Relaxed structures from a DFT study of a Ge vacancy near the interface of SiO2 on Si0.75Ge0.25(110) strained to Si

They can include metastable forms and reference structures, such as a clean host or a free molecule. Learned potentials proposed many of the starting structures, and made any amorphous part.

A periodic cell (Ge23H6O73Si128, charge -2), relaxed in r2SCAN:
230
Lattice="10.8886 0 0 0 11.5491 0 -0.1192 0.8476 31.2664" pbc="T T T"
Si 1.481 0.313 0.645
Si 1.497 4.081 0.553
Si 7.945 6.071 0.645
Si 7.916 2.143 0.652
Si 2.846 6.024 0.703
Si 1.449 7.888 0.654
Si 2.71 9.87 0.735
Si 6.597 0.201 0.835
Si 2.888 2.189 0.789
Si 8.053 9.927 0.807
Si 6.666 4.12 0.852
Si 6.687 8.026 0.857
Si 10.865 0.28 2.525
Si 9.465 2.18 2.483
Si -0.005 4.099 2.462
Si 9.466 6.003 2.483
Ge 10.877 7.932 2.573
Si 9.503 9.905 2.639
Si 4.006 6.028 2.741
Si 3.965 9.886 2.726
Si 5.333 0.225 2.785
Si 4.033 2.162 2.803
Ge 5.39 4.106 2.834
Ge 5.376 7.977 2.816
Si 8.134 2.167 4.502
Si 1.258 4.131 4.506
Si 8.173 6.017 4.524
Si 1.208 0.243 4.57
Si 6.755 0.261 4.638
Si 2.644 6.019 4.639
Si 1.268 7.915 4.627
Ge 8.157 9.873 4.634
Ge 2.592 2.171 4.664
Si 6.825 4.103 4.698
Si 6.79 7.917 4.71
Ge 2.617 9.874 4.669
Si 10.82 0.21 6.546
Ge 9.434 2.138 6.521
Ge 10.845 4.117 6.519
Si 9.467 6.054 6.499
Si 5.425 0.221 6.588
Ge 4.036 2.171 6.631
Si 5.432 4.113 6.601
Si 4.035 6.009 6.568
Si 5.398 7.933 6.62
Si 10.838 7.944 6.578
Si 4.043 9.864 6.608
Si 9.48 9.851 6.62
Si 8.087 2.155 8.512
Si 1.297 4.073 8.516
Si 6.733 4.07 8.546
Ge 8.097 6.021 8.464
Si 1.299 7.949 8.52
Si 8.111 9.847 8.544
Ge 1.288 11.771 8.532
Si 6.761 11.771 8.521
Si 2.657 2.177 8.579
Ge 2.691 6.009 8.57
Si 6.708 7.954 8.586
Si 2.7 9.832 8.555
Si 10.845 4.047 10.448
Si 3.993 2.164 10.503
Si 9.433 2.164 10.454
Ge 5.375 4.107 10.519
Ge 9.5 6.021 10.455
Si 5.383 7.91 10.55
Si -0.003 7.967 10.49
Si 4.018 9.808 10.517
Si 9.448 9.818 10.489
Ge 5.38 11.77 10.48
Si 10.781 11.766 10.51
Si 3.99 6.039 10.591
Si 1.339 4.102 12.35
Si 2.666 2.155 12.433
Si 8.067 2.194 12.39
Si 1.326 7.918 12.443
Si 1.355 11.753 12.377
Si 6.771 11.786 12.429
Si 6.669 4.099 12.53
Ge 8.088 6.012 12.452
Si 2.692 9.827 12.462
Ge 8.062 9.787 12.469
Si 6.578 7.864 12.59
Ge 2.77 5.998 12.686
Ge 9.563 2.194 14.247
Si 4.091 2.106 14.328
Si 0.059 4.132 14.304
Si 9.572 6.05 14.319
Ge 0.022 11.741 14.349
Si 5.418 11.741 14.335
Si 0.032 7.959 14.408
Si 4.03 9.835 14.44
Si 9.507 9.81 14.385
Si 5.284 4.123 14.482
Si 5.178 7.78 14.612
Si 3.694 5.823 15.345
Si 1.767 4.285 15.954
Si 6.835 4.021 16.232
Ge 8.108 6.034 16.198
Ge 8.26 2.129 16.255
Si 2.791 2.179 16.252
Ge 1.549 7.771 16.302
Si 8.117 9.877 16.267
Si 6.785 11.786 16.252
Si 1.388 11.85 16.325
Si 6.722 8.004 16.399
Si 2.674 9.895 16.382
Si 4.218 5.941 17.808
Si 0.36 4.286 17.854
Si 9.63 5.992 17.989
Si 9.831 2.369 18.051
Si 10.81 8.01 18.123
Si 9.489 9.964 18.147
Si 4.185 2.193 18.182
Si 5.598 4.084 18.193
Si 0.024 11.825 18.233
Si 5.475 11.771 18.203
Si 5.33 7.918 18.331
Si 4.014 9.949 18.356
O 3.043 5.839 18.989
O 8.898 2.841 19.337
H 3.289 2.212 19.381
O 1.022 4.3 19.402
O 8.787 5.554 19.359
O 6.565 4.089 19.549
O 6.485 11.703 19.524
O 8.603 10.071 19.555
O 0.913 11.61 19.62
O 6.093 7.624 19.801
O 3.167 10.245 19.777
Si 8.144 4.164 19.881
Si 2.048 5.317 20.138
Si 0.406 7.892 20.394
Si 7.49 10.831 20.427
Si 1.801 10.642 20.559
O 1.309 6.589 20.814
O 1.065 9.267 20.994
H 10.006 7.76 21.106
Si 6.151 8.178 21.3
O 6.722 9.69 21.294
O 2.757 4.541 21.381
O 8.367 4.133 21.469
O 8.151 11.864 21.493
O 4.677 8.245 21.992
O 1.97 11.438 21.968
O 7.014 7.204 22.3
O 3.118 2.129 22.471
O 5.061 3.953 22.482
Si 3.452 3.715 22.556
Si 8.792 4.596 22.926
Si 7.775 0.811 22.977
O 6.676 1.984 22.999
O 9.233 6.159 23.039
Si 2.148 1.007 23.113
O 10.036 3.726 23.459
Si 8.13 7.262 23.484
Si 6.147 3.397 23.553
Si 4.496 8.365 23.589
O 9.114 1.259 23.744
O 0.783 1.701 23.662
O 8.47 8.851 23.669
O 7.434 4.346 23.806
O 7.096 11.155 23.783
O 3.276 9.333 23.964
O 2.992 4.105 24.085
H 0.474 9.722 24.107
Si 10.269 2.294 24.172
O 4.129 6.897 24.186
O 5.868 8.928 24.264
Si 7.284 9.704 24.413
O 2.788 11.827 24.425
O 0.881 10.001 24.931
O 5.344 3.271 24.971
O 7.809 6.839 25.041
Si 2.47 10.322 24.957
Si 3.879 3.811 25.423
Si 3.583 6.702 25.7
O 10.136 2.535 25.783
O 1.98 6.946 25.795
O 7.645 9.924 25.977
O 10.259 7.16 26.123
O 3.975 5.222 26.222
O 9.052 4.881 26.337
Si 8.79 6.478 26.282
O 3.196 2.71 26.387
O 2.935 10.095 26.499
H 6.636 12.223 26.478
O 4.324 7.827 26.58
Si 9.474 3.444 26.949
Si 0.793 7.075 26.884
Si 6.798 10.867 27.002
O 5.374 10.184 27.237
Si 4.077 9.259 27.291
O 8.152 2.794 27.642
O 8.108 7.047 27.632
O 1.387 1.34 27.775
O 1.035 8.355 27.831
Si 2.662 2.327 27.857
O 0.869 5.821 27.888
O 10.502 3.612 28.192
O 7.517 10.914 28.448
O 2.208 3.684 28.625
O 9.895 12.055 28.574
O 3.783 1.548 28.737
O 9.716 9.454 28.709
Si 0.819 4.501 28.791
O 3.832 8.867 28.848
O 7.418 4.957 28.938
Si 7.479 3.359 29.008
Si 7.417 6.557 29.002
Si 0.398 9.206 29.031
Si 0.576 12.151 28.959
O 5.948 2.873 29.096
O 5.897 7.125 29.089
O 1.151 10.641 29.108
Si 8.965 10.833 29.109
Si 4.791 2.083 29.886
Si 4.744 7.975 29.859
O 8.324 2.907 30.328
O 8.298 7.004 30.3
O 0.706 1.35 30.39
O 0.587 4.859 30.351
O 0.527 8.514 30.483
O 3.763 6.969 30.666
O 8.871 10.901 30.715
O 5.49 0.91 30.754
O 3.947 3.034 30.884
O 5.496 8.99 30.864
H 3.536 10.743 30.86
H 5.57 5.006 31.002

A periodic cell (Ge23H6O73Si128, charge -2), relaxed in r2SCAN:
230
Lattice="10.8886 0 0 0 11.5491 0 -0.1192 0.8476 31.2664" pbc="T T T"
Si 1.486 4.079 0.528
Si 1.504 0.316 0.641
Si 7.978 6.085 0.635
Si 7.949 2.158 0.651
Si 2.855 6.022 0.675
Si 1.468 7.895 0.656
Si 2.739 9.874 0.74
Si 2.896 2.204 0.8
Si 6.712 8.036 0.85
Si 8.077 9.938 0.81
Si 6.634 0.218 0.866
Si 6.703 4.135 0.856
Si 0.027 0.286 2.536
Si 9.512 2.184 2.477
Si 0.034 4.106 2.467
Si 9.51 6.014 2.474
Ge 0.037 7.938 2.588
Si 9.553 9.91 2.626
Si 4.036 6.026 2.715
Si 4.004 9.891 2.734
Si 5.365 0.236 2.805
Si 4.06 2.171 2.81
Ge 5.428 4.109 2.835
Ge 5.41 7.976 2.809
Si 8.193 2.167 4.5
Si 1.311 4.136 4.509
Si 8.232 6.021 4.518
Si 1.269 0.245 4.586
Si 6.811 0.264 4.641
Si 2.701 6.02 4.627
Si 1.328 7.918 4.637
Ge 8.217 9.878 4.624
Ge 2.647 2.177 4.685
Si 6.886 4.105 4.688
Si 6.849 7.921 4.689
Ge 2.678 9.876 4.694
Ge 9.507 2.133 6.518
Ge 0.02 4.12 6.527
Si 4.12 6.008 6.538
Si 9.533 6.057 6.495
Si 0.012 0.209 6.57
Si 5.502 0.219 6.597
Ge 4.12 2.172 6.636
Si 5.518 4.11 6.601
Si 0.023 7.944 6.591
Si 5.479 7.936 6.605
Si 4.121 9.861 6.637
Si 9.554 9.854 6.607
Si 8.185 2.139 8.52
Si 1.389 4.065 8.512
Si 6.832 4.058 8.543
Ge 2.771 6.012 8.518
Ge 8.187 6.021 8.473
Si 1.385 7.957 8.534
Si 8.208 9.855 8.538
Si 6.84 11.765 8.527
Si 2.752 2.178 8.584
Si 6.802 7.965 8.559
Si 2.799 9.826 8.606
Ge 1.399 11.767 8.553
Si 9.575 2.126 10.441
Ge 9.63 6.012 10.442
Si 4.069 2.148 10.52
Si 0.068 4.031 10.454
Ge 5.477 4.074 10.513
Si 4.131 6.038 10.485
Si 5.493 7.935 10.519
Si 0.109 7.977 10.522
Si 9.582 9.845 10.463
Ge 5.452 11.76 10.483
Si 4.085 9.806 10.617
Si 0.052 11.752 10.556
Si 8.214 2.13 12.354
Si 1.415 4.046 12.395
Ge 2.745 6.034 12.418
Ge 8.244 5.973 12.435
Si 6.86 7.912 12.433
Ge 8.239 9.854 12.434
Si 6.848 11.784 12.411
Si 2.754 2.122 12.468
Si 6.853 4.026 12.468
Si 1.434 11.727 12.527
Si 1.333 7.965 12.562
Si 2.792 9.806 12.647
Ge 9.626 2.154 14.275
Si 0.108 4.092 14.336
Si 9.745 6.073 14.281
Si 5.51 11.771 14.339
Si 4.099 2.086 14.408
Si 5.461 4.025 14.378
Ge 4.124 6.001 14.438
Si 5.569 7.895 14.382
Si 9.612 9.697 14.389
Ge 0.059 11.667 14.525
Si 4.247 9.8 14.635
Si 0.245 7.928 14.657
Ge 8.302 5.987 16.144
Ge 8.24 2.203 16.236
Si 1.594 4.107 16.173
Si 2.554 6.226 16.216
Si 8.149 9.858 16.217
Si 6.86 11.802 16.242
Si 6.814 4.106 16.285
Si 6.899 7.878 16.324
Si 2.757 2.071 16.368
Si 1.217 11.8 16.682
Si 4.111 9.661 17.13
Si 1.933 9.826 17.9
Si 9.767 6.138 17.984
Si 5.289 11.61 17.978
Si 0.289 4.29 18.068
Si 3.95 5.938 18.061
Si 5.356 7.801 18.104
Si 4.194 2.128 18.233
Si 9.598 2.556 18.16
Si 5.458 4.16 18.226
Si 9.333 10.052 18.201
Si 0.018 8.303 18.268
Si 10.535 12.038 18.464
O 8.487 3.061 19.265
O 8.748 5.802 19.29
O 6.004 11.269 19.434
H 3.325 2.076 19.452
O 1.071 4.414 19.544
O 3.143 6.047 19.524
O 8.338 10.027 19.531
O 2.236 10.336 19.491
O 6.387 4.508 19.576
O 5.942 7.839 19.689
Si 7.979 4.478 19.845
O 0.203 11.831 20.032
Si 1.928 5.485 20.415
Si 7.189 10.751 20.384
Si 0.109 8.02 20.581
Si 1.237 10.777 20.7
O 1.041 6.722 20.979
H 9.657 7.767 21.133
Si 6.015 8.161 21.262
O 0.603 9.412 21.331
O 7.768 11.964 21.304
O 8.304 4.37 21.408
O 6.607 9.656 21.422
O 2.48 4.692 21.719
O 4.548 8.17 21.976
O 1.886 11.529 21.973
O 6.923 7.186 22.247
O 3.025 2.209 22.571
O 4.912 4.075 22.574
Si 3.312 3.798 22.735
Si 7.601 0.889 22.838
Si 8.73 4.696 22.896
O 6.532 2.082 22.956
O 9.183 6.247 23.067
Si 2.053 1.059 23.157
O 9.957 3.781 23.392
O 9.013 1.327 23.481
Si 8.029 7.318 23.454
Si 6.059 3.491 23.564
Si 4.402 8.357 23.574
O 8.355 8.909 23.609
O 0.676 1.73 23.686
O 7.006 11.239 23.72
O 7.371 4.416 23.763
O 3.178 9.325 23.947
Si 10.129 2.325 24.077
H 0.415 9.679 24.094
O 4.092 6.898 24.226
O 5.768 8.982 24.203
O 2.919 4.112 24.291
Si 7.176 9.778 24.337
O 2.691 11.832 24.441
O 0.797 9.991 24.919
O 5.349 3.344 25.027
O 7.749 6.906 25.031
Si 2.385 10.315 24.953
Si 3.9 3.845 25.559
O 9.934 2.515 25.689
Si 3.578 6.725 25.754
O 1.973 6.946 25.845
O 7.544 9.989 25.903
O 10.239 7.154 26.112
Si 8.749 6.506 26.248
O 8.984 4.901 26.296
O 4.003 5.271 26.331
H 6.616 0.752 26.479
O 3.291 2.706 26.519
O 2.864 10.092 26.493
O 4.323 7.884 26.587
Si 9.395 3.454 26.895
Si 0.76 7.069 26.902
Si 6.749 10.929 26.967
O 5.302 10.292 27.213
Si 4.044 9.313 27.288
O 8.097 2.815 27.633
O 8.094 7.062 27.618
O 1.384 1.333 27.79
Si 2.657 2.314 27.939
O 0.826 5.818 27.91
O 0.997 8.345 27.856
O 10.478 3.599 28.101
O 7.5 10.918 28.399
O 9.882 12.059 28.557
O 2.161 3.672 28.676
O 9.687 9.456 28.715
Si 0.761 4.481 28.786
O 3.737 1.52 28.853
O 7.384 4.974 28.933
O 3.834 8.917 28.852
Si 7.448 3.376 29.007
Si 7.409 6.575 28.989
Si 0.365 9.205 29.049
Si 0.557 12.146 28.966
O 5.923 2.872 29.1
O 5.897 7.161 29.073
O 1.127 10.636 29.118
Si 8.937 10.844 29.084
Si 4.748 8.008 29.848
Si 4.796 2.086 29.937
O 8.315 2.923 30.312
O 8.304 7.011 30.282
O 0.688 1.34 30.401
O 0.518 4.823 30.354
O 0.499 8.53 30.51
O 3.769 6.989 30.642
O 8.84 10.932 30.688
O 5.517 0.923 30.795
O 3.988 3.071 30.929
O 5.512 9.005 30.865
H 3.57 10.746 30.871
H 5.604 5.024 31.008

A periodic cell (Ge23H6O73Si128, charge -2), relaxed in r2SCAN:
230
Lattice="10.8886 0 0 0 11.5491 0 -0.1192 0.8476 31.2664" pbc="T T T"
Si 1.504 4.102 0.554
Si 7.992 6.103 0.626
Si 1.51 0.335 0.651
Si 7.96 2.177 0.653
Si 2.869 6.042 0.71
Si 1.484 7.912 0.661
Si 2.749 9.896 0.735
Si 2.91 2.223 0.798
Si 6.713 4.156 0.85
Si 8.076 9.952 0.817
Si 6.641 0.241 0.867
Si 6.718 8.048 0.853
Si 0.027 0.326 2.54
Si 9.516 2.227 2.487
Si 0.041 4.147 2.489
Si 9.513 6.052 2.478
Ge 0.04 7.978 2.586
Si 9.553 9.95 2.635
Si 4.013 9.929 2.727
Si 5.374 0.275 2.809
Si 4.066 2.209 2.813
Ge 5.435 4.148 2.832
Si 4.039 6.062 2.752
Ge 5.414 8.01 2.815
Si 8.193 2.227 4.509
Si 1.309 4.191 4.541
Si 8.233 6.074 4.525
Si 1.265 0.301 4.583
Si 1.325 7.974 4.641
Ge 8.213 9.931 4.635
Si 6.812 0.322 4.653
Ge 2.646 2.231 4.687
Si 6.882 4.162 4.69
Si 2.698 6.076 4.666
Si 6.846 7.972 4.7
Ge 2.678 9.932 4.679
Ge 9.5 2.21 6.533
Si 9.529 6.126 6.509
Si -0.005 0.28 6.557
Si 5.498 0.297 6.609
Ge 4.108 2.249 6.643
Ge 0.021 4.191 6.568
Si 5.506 4.186 6.598
Si 4.106 6.081 6.593
Si 0.017 8.013 6.596
Si 5.47 8.006 6.617
Si 4.117 9.937 6.614
Si 9.543 9.921 6.622
Ge 1.382 0.309 8.522
Si 6.834 0.31 8.547
Si 8.17 2.24 8.533
Si 6.811 4.152 8.536
Ge 8.174 6.106 8.484
Si 1.371 8.04 8.543
Si 2.738 2.265 8.593
Si 1.376 4.159 8.578
Ge 2.764 6.101 8.602
Si 6.784 8.044 8.576
Si 2.779 9.916 8.56
Si 8.19 9.937 8.554
Si 0.021 0.32 10.502
Ge 5.453 0.315 10.51
Si 9.556 2.246 10.457
Si 4.05 2.254 10.529
Si 0.049 4.156 10.536
Ge 5.451 4.178 10.5
Ge 9.589 6.125 10.473
Si 5.467 8.042 10.539
Si 0.091 8.064 10.526
Si 4.068 9.914 10.542
Si 9.572 9.945 10.471
Si 4.106 6.138 10.611
Si 8.196 2.251 12.377
Si 6.845 4.149 12.42
Si 1.408 11.856 12.427
Si 6.835 0.345 12.466
Si 2.724 2.248 12.469
Si 1.373 4.171 12.526
Ge 8.178 6.118 12.46
Si 6.811 8.079 12.468
Si 2.742 9.927 12.498
Ge 8.252 9.966 12.459
Ge 2.73 6.145 12.619
Si 1.306 8.071 12.568
Ge 9.6 2.281 14.311
Si 5.502 4.121 14.324
Si 9.637 6.236 14.338
Si 4.085 2.255 14.391
Si 5.507 8.155 14.427
Si 9.665 9.835 14.394
Ge 0.077 11.836 14.417
Si 5.416 11.856 14.356
Si 0.026 4.272 14.476
Si 4.007 9.981 14.51
Ge 4.27 6.143 14.628
Si 0.241 8.014 14.668
Si 6.82 4.121 16.231
Ge 8.148 6.098 16.194
Si 8.233 9.948 16.233
Ge 8.179 2.17 16.252
Si 2.74 2.348 16.333
Si 6.778 11.798 16.255
Si 6.832 8.115 16.383
Si 2.557 9.862 16.408
Si 1.426 11.941 16.399
Si 1.355 4.292 16.467
Si 4.149 6.269 17.108
Si 1.925 6.325 17.684
Si 5.306 4.286 18.023
Si 9.476 5.875 18.13
Si 9.607 9.849 18.11
Si 4.157 2.256 18.201
Si 5.282 8.039 18.198
Si 5.482 11.809 18.221
Si 9.409 2.205 18.278
Si -0.048 3.983 18.279
Si -0.018 7.748 18.282
Si 3.95 10.05 18.316
Si -0.036 11.801 18.304
O 2.34 5.831 19.249
O 8.227 2.771 19.325
H 3.284 2.291 19.417
O 8.458 5.555 19.404
O 6.126 4.418 19.475
O 8.669 9.945 19.506
O 6.591 11.664 19.456
O 5.873 7.539 19.7
O 0.812 11.577 19.715
O 3.084 10.229 19.752
O 0.557 4.084 19.862
Si 7.685 4.209 19.868
Si 7.532 10.72 20.355
Si 1.536 5.215 20.504
Si 0.159 7.847 20.611
Si 1.734 10.568 20.585
O 1.033 9.173 21.033
O 6.685 9.58 21.144
O 0.783 6.453 21.241
Si 6.042 8.097 21.2
H 9.742 8.024 21.28
O 7.948 4.123 21.452
O 8.153 11.723 21.487
O 2.522 4.535 21.59
O 4.604 8.222 21.963
O 1.931 11.338 22.006
O 6.915 7.136 22.217
O 2.999 2.071 22.505
O 4.924 3.879 22.517
Si 3.315 3.652 22.651
Si 7.682 0.711 22.934
O 6.598 1.907 22.914
Si 8.588 4.506 22.86
O 9.095 6.048 22.963
Si 2.038 0.934 23.129
O 9.84 3.577 23.272
Si 8.04 7.201 23.403
Si 6.044 3.288 23.54
O 0.643 1.615 23.611
Si 4.439 8.312 23.564
O 8.391 8.793 23.57
O 6.943 11.063 23.703
O 8.976 1.142 23.793
O 7.313 4.25 23.853
O 3.254 9.316 23.964
Si 10.13 2.22 24.111
O 2.901 4.011 24.194
O 4.055 6.849 24.167
H 0.427 9.613 24.151
O 5.825 8.817 24.252
Si 7.22 9.631 24.353
O 2.658 11.788 24.468
O 5.271 3.119 24.969
O 7.792 6.818 24.992
O 0.847 9.869 24.975
Si 2.42 10.262 24.975
Si 3.86 3.738 25.48
O 10.068 2.551 25.71
Si 3.571 6.646 25.701
O 1.969 6.872 25.83
O 7.639 9.886 25.898
O 10.25 7.151 26.11
O 4.017 5.177 26.219
Si 8.771 6.478 26.242
O 9.032 4.882 26.316
H 6.652 12.186 26.429
O 3.205 2.671 26.484
O 2.917 10.047 26.507
O 4.312 7.78 26.574
Si 9.449 3.441 26.915
Si 0.772 7.055 26.898
Si 6.805 10.824 26.941
O 5.377 10.146 27.17
Si 4.082 9.221 27.271
O 8.137 2.793 27.629
O 8.088 7.05 27.593
O 1.376 1.328 27.818
O 1.03 8.338 27.84
Si 2.645 2.312 27.94
O 0.817 5.819 27.927
O 10.492 3.591 28.153
O 7.523 10.86 28.389
O 9.885 12.033 28.57
O 2.176 3.678 28.682
O 9.717 9.427 28.724
O 3.757 1.541 28.835
Si 0.777 4.487 28.811
O 3.859 8.865 28.841
O 7.434 4.964 28.929
Si 7.482 3.365 29
Si 7.433 6.565 28.983
Si 0.4 9.188 29.044
Si 0.556 12.133 28.988
O 5.949 2.88 29.093
O 5.914 7.129 29.089
O 1.143 10.628 29.13
Si 8.953 10.807 29.091
Si 4.811 2.106 29.926
Si 4.773 7.988 29.862
O 8.334 2.919 30.318
O 8.323 7.021 30.273
O 0.677 1.336 30.418
O 0.543 4.842 30.377
O 0.542 8.511 30.504
O 3.797 6.99 30.685
O 8.841 10.905 30.692
O 5.526 0.946 30.795
O 3.996 3.088 30.919
O 5.533 9.011 30.854
H 3.573 10.77 30.859
H 5.619 5.04 30.998

A periodic cell (Ge23H6O73Si128, charge -1, net moment 1 μB), relaxed in r2SCAN:
230
Lattice="10.8886 0 0 0 11.5491 0 -0.1192 0.8476 31.2664" pbc="T T T"
Si 1.504 4.082 0.541
Si 1.496 0.312 0.625
Si 7.939 2.147 0.621
Si 7.968 6.067 0.624
Si 1.463 7.89 0.65
Si 2.859 6.024 0.677
Si 2.73 9.87 0.709
Si 6.63 0.204 0.838
Si 2.902 2.193 0.773
Si 6.687 4.12 0.83
Si 6.71 8.022 0.842
Si 8.072 9.923 0.806
Si 0.007 0.28 2.51
Si 9.496 2.178 2.452
Si 0.021 4.096 2.454
Si 9.498 6.002 2.456
Ge 0.016 7.931 2.565
Si 9.537 9.904 2.625
Si 4.032 6.024 2.708
Si 3.994 9.885 2.699
Si 5.358 0.227 2.779
Si 4.051 2.159 2.787
Ge 5.41 4.1 2.807
Ge 5.401 7.972 2.798
Si 8.17 2.162 4.47
Si 1.289 4.127 4.492
Si 8.211 6.011 4.492
Si 1.24 0.241 4.551
Si 6.791 0.258 4.623
Ge 2.62 2.167 4.65
Si 2.673 6.017 4.601
Si 1.303 7.915 4.604
Ge 2.65 9.873 4.643
Ge 8.194 9.874 4.619
Si 6.864 4.097 4.657
Si 6.832 7.915 4.677
Si 10.861 0.208 6.527
Ge 9.471 2.131 6.491
Ge -0.002 4.107 6.508
Si 4.09 6.004 6.502
Si 9.509 6.048 6.464
Si -0.012 7.941 6.548
Si 5.468 0.215 6.573
Ge 4.083 2.164 6.599
Si 5.475 4.102 6.554
Si 5.441 7.936 6.578
Si 4.086 9.862 6.575
Si 9.523 9.85 6.604
Ge 8.125 6.016 8.412
Si 8.124 2.141 8.481
Si 1.364 4.054 8.497
Si 6.775 4.058 8.493
Ge 2.738 6.008 8.476
Si 1.353 7.946 8.473
Si 6.756 7.966 8.535
Si 2.75 9.828 8.521
Si 8.163 9.851 8.536
Ge 1.352 11.77 8.497
Si 6.796 11.757 8.514
Si 2.735 2.158 8.559
Si 9.495 2.142 10.403
Si -0.008 4.045 10.408
Ge 9.543 6.025 10.377
Si 4.086 6.056 10.443
Si 0.051 7.958 10.432
Si 4.064 2.127 10.497
Ge 5.423 4.083 10.466
Si 5.453 7.954 10.502
Si 4.014 9.796 10.518
Si 9.538 9.829 10.463
Ge 5.464 11.707 10.516
Si -0.031 11.768 10.468
Si 8.136 2.136 12.336
Si 1.343 4.064 12.339
Ge 2.635 6.072 12.33
Si 2.692 2.135 12.395
Si 6.793 4.062 12.413
Ge 8.17 6.004 12.391
Si 2.614 9.769 12.447
Si 1.356 11.749 12.389
Si 1.101 7.911 12.531
Si 6.789 7.955 12.459
Si 6.893 11.706 12.477
Ge 8.38 9.735 12.578
Ge 9.547 2.2 14.242
Si -0.011 4.205 14.248
Si 9.742 6.311 14.152
Si 4.082 2.173 14.292
Si 5.405 4.104 14.312
Ge 4.045 6.103 14.32
Si 5.427 11.793 14.317
Si 5.428 8.037 14.399
Si 3.998 9.909 14.384
Ge 0.028 11.702 14.387
Si 9.907 9.492 14.628
Si 1.43 4.202 16.105
Ge 8.195 6.116 16.054
Si 2.498 6.273 16.133
Ge 8.195 2.212 16.232
Si 2.784 2.272 16.236
Si 6.798 4.165 16.184
Si 1.008 8.274 16.156
Si 8.173 9.868 16.248
Si 6.822 11.797 16.205
Si 6.727 8.018 16.379
Si 2.644 9.98 16.363
Si 1.361 11.961 16.356
Si 0.169 4.244 18.037
Si 9.535 6.02 17.993
Si 4.178 2.25 18.136
Si 5.421 4.234 18.096
Si 3.907 6.104 18.058
Si 5.479 11.819 18.142
Si 9.619 2.394 18.165
Si 10.692 8.054 18.2
Si 9.395 10.009 18.209
Si 5.262 7.989 18.321
Si 3.979 10.024 18.337
Si -0.06 11.878 18.275
H 3.297 2.225 19.346
O 8.538 2.873 19.33
O 8.589 5.623 19.299
O 6.319 4.316 19.496
O 1.026 4.358 19.467
O 3.097 5.994 19.494
O 6.413 11.753 19.508
O 8.519 10.131 19.609
O 0.839 11.651 19.646
O 3.133 10.347 19.736
O 6.024 7.691 19.783
Si 7.895 4.269 19.859
Si 1.908 5.368 20.379
Si 0.301 7.969 20.476
Si 7.386 10.889 20.458
Si 1.775 10.699 20.562
O 1.026 6.59 20.968
O 1.094 9.295 20.982
H 9.866 7.991 21.131
Si 6.059 8.22 21.302
O 6.593 9.748 21.295
O 8.163 4.252 21.436
O 8.034 11.928 21.514
O 2.502 4.554 21.639
O 4.586 8.252 21.998
O 1.979 11.489 21.954
O 6.949 7.254 22.282
O 3.097 2.143 22.588
O 4.943 4.031 22.565
Si 3.347 3.736 22.713
Si 8.685 4.651 22.888
Si 7.671 0.866 23.006
O 6.59 2.057 23.012
O 9.165 6.205 22.997
Si 2.081 1.017 23.146
O 9.921 3.733 23.355
Si 8.073 7.317 23.463
O 0.695 1.73 23.599
Si 6.07 3.464 23.593
Si 4.418 8.372 23.602
O 8.388 8.911 23.641
O 9.016 1.292 23.77
O 7.359 4.418 23.814
O 6.981 11.206 23.797
O 3.179 9.314 23.991
Si 10.191 2.33 24.126
O 2.919 4.105 24.247
O 4.1 6.895 24.21
O 5.792 8.958 24.249
Si 7.2 9.747 24.405
O 2.661 11.822 24.472
H 0.364 9.242 24.808
O 0.769 10.11 24.86
O 5.325 3.318 25.036
O 7.808 6.895 25.032
Si 2.369 10.309 24.98
Si 3.871 3.834 25.54
O 10.123 2.601 25.733
Si 3.586 6.725 25.74
O 1.98 6.978 25.83
O 7.578 9.946 25.967
O 10.272 7.194 26.117
O 9.054 4.921 26.319
O 3.975 5.261 26.31
Si 8.789 6.516 26.266
H 6.658 0.726 26.506
O 3.236 2.709 26.495
O 2.862 10.067 26.513
O 4.341 7.869 26.581
Si 9.458 3.475 26.922
Si 0.79 7.061 26.918
Si 6.762 10.905 27.005
O 5.305 10.282 27.213
Si 4.054 9.295 27.292
O 8.132 2.818 27.596
O 8.115 7.068 27.623
O 1.367 1.328 27.789
Si 2.644 2.303 27.93
O 0.863 5.791 27.888
O 1.018 8.334 27.872
O 10.475 3.61 28.18
O 7.484 10.89 28.452
O 9.866 12.044 28.557
O 2.173 3.655 28.697
O 9.691 9.441 28.704
O 3.744 1.508 28.818
Si 0.787 4.482 28.811
O 7.383 4.962 28.902
O 3.837 8.893 28.85
Si 7.459 3.362 28.971
Si 7.414 6.561 28.982
Si 0.542 12.141 28.964
O 5.937 2.846 29.061
O 5.904 7.148 29.069
Si 0.367 9.199 29.054
O 1.119 10.633 29.126
Si 8.939 10.822 29.099
Si 4.753 7.99 29.847
Si 4.803 2.071 29.903
O 8.314 2.915 30.287
O 8.308 6.987 30.278
O 0.669 1.343 30.395
O 0.545 4.863 30.364
O 0.492 8.515 30.509
O 3.773 6.973 30.643
O 8.873 10.9 30.706
O 5.517 0.906 30.766
H 3.555 10.738 30.835
O 3.995 3.051 30.903
O 5.509 8.993 30.861
H 5.595 5.015 30.977
